First-principles data

Co5Ir3 (space group C2/c) by DFT (r2SCAN) => average QTAIM atomic volume of Co 10.1 Å^3, average QTAIM atomic volume of Ir 15.8 Å^3
Mg2 Mo1 O6 Ta1 (space group P2<sub>1</sub>/m) by r²SCAN+U => net magnetization 0.00 μB/atom
Cs6 Fe2 O5 (space group Cm) by DFT (r2SCAN) => Curie–Weiss temperature -355 K
K2 Se4 Sn1 Sr1 (space group I-42m) by r²SCAN+rVV10 => energy separation ΔE to the next valence band 0.08 eV
SrNi3Zn2 (space group P6/mmm) by DFT (r2SCAN) => formation enthalpy -0.19 eV per atom
Co1 Cr1 Ti2 (space group P4/mmm) by DFT (r2SCAN) => net magnetization 0.20 μB/atom
Br3 Hg1 Mn1 (space group C2/m) by hybrid DFT (HSE06) => calculated direct gap E<sub>g</sub>^dir 3.24 eV, calculated band gap with SOC 3.20 eV
B1 Be1 Nb2 (space group Amm2) by DFT (r2SCAN) => bare plasma frequency ω<sub>pl</sub> 4.65 eV, rms band velocity at the Fermi level 5.00 ×10⁵ m/s, figure of merit ρ<sub>0λ</sub> 12.0 ×10⁻¹⁶ Ω m², smallest intraband plasma frequency 3.82 eV, largest principal plasma frequency 5.84 eV, resistivity–mean free path product along the best axis 7.81 ×10⁻¹⁶ Ω m²
Ce4Mo4Al7C3 (space group P-1) by DFT (r2SCAN) => net magnetization 0.14 μB/atom
Au1 Cs3 O1 (space group P6<sub>3</sub>/mmc) by r²SCAN+rVV10 => bandgap pressure coefficient α<sub>P</sub> -17.8 meV/GPa, calculated volumetric deformation potential of the energy gap 0.26 eV, calculated volume deformation potential of the minimum direct band gap 0.24 eV, hydrostatic bulk modulus 14.5 GPa
Mo2Rh5Pt5 (space group C2/m) by DFT (r2SCAN) => bulk modulus 280 GPa
C<sub>16</sub>H<sub>16</sub>ClNO<sub>2</sub>S<sub>2</sub> (space group Pc) by r²SCAN+rVV10 => C–H nearest-neighbor distance 1.08 Å, C–O nearest-neighbor distance 1.21 Å, C–N nearest-neighbor distance 1.34 Å, shortest C–C distance 1.36 Å, C–S nearest-neighbor distance 1.67 Å, C–Cl nearest-neighbor distance 1.73 Å
In1 Ta4 (space group C2/m) by DFT (r2SCAN) => bare plasma frequency ω<sub>pl</sub> 2.97 eV, rms band velocity at the Fermi level 2.70 ×10⁵ m/s, figure of merit ρ<sub>0λ</sub> 16.3 ×10⁻¹⁶ Ω m², smallest intraband plasma frequency 2.81 eV, largest principal plasma frequency 3.17 eV, resistivity–mean free path product along the best axis 14.8 ×10⁻¹⁶ Ω m²
Fr4HgSb2 (space group R-3m) by r²SCAN+rVV10 => Hg–Sb nearest-neighbor distance 2.66 Å, Fr–Sb nearest-neighbor distance 3.85 Å, Fr–Hg nearest-neighbor distance 3.98 Å
Ba1 F8 Mg1 Zn2 (space group P-1) by DFT (r2SCAN) => elastic constant C<sub>44</sub> 25.0 GPa, elastic constant C<sub>55</sub> 29.1 GPa, elastic constant C<sub>66</sub> 40.0 GPa, elastic constant C<sub>14</sub> 4.4 GPa, elastic constant C<sub>15</sub> -16.0 GPa, elastic constant C<sub>16</sub> 7.8 GPa
Au4 Pd5 W1 (space group P4/mmm) by DFT (r2SCAN) (remark: metallic, and in good metals electrons carry most of the heat) => bulk-to-shear modulus ratio 3.39, longitudinal sound velocity v<sub>L</sub> 4.05 km s⁻¹, v<sub>t</sub> 1.86 km s⁻¹, Debye-averaged speed of sound 2.10 km s⁻¹, Debye temp. 248 K, minimum lattice contribution to the thermal conductivity 0.68 W/(m K)